DFT-PBEsol gives VFeCoGa in F-43m, no. 216 (+1.6% biaxial strain in the (001) plane) a N(E) within ~0.2 eV of E_F of 0.783 states/eV per atom, a mean Fermi velocity ⟨v_F⟩ of 1.536 10⁵ m/s, a spin polarization near E_F of 76.61 %, a max. atomic spin moment m_s of 0.547 Bohr magnetons, an energy relative to the unstrained structure of 2.672 meV atom⁻¹ and a mean in-plane stress (negative in compression) of 2.809 GPa. r2SCAN+rVV10 gives Hg2STe in P-4m2, no. 115 (+1% biaxial strain in the (001) plane) a calculated E_gap of 0.00 eV. PET-OMAD-S (machine-learned potential) gives SnGeSSe in R3m (+3% biaxial strain in the (0001) plane) a volume of 23.2 Å3/atom. r2SCAN+D3(BJ) gives AlGaNb2O8 in Cm (remark: doubtful) a conduction-band effective mass of 1.47 mₑ.